K4ZnP2 (space group C2221), +1.5% biaxial strain in the (001) plane
functional: PBEsol
calculated smallest direct gap: 1.115 eV

HfZrTiSiO8 (space group P2), +2% biaxial strain in the (100) plane
functional: r2SCAN
longest distance from O to its first shell of neighbours: 2.370 Å
strain normal to the (100) plane: -2.282 %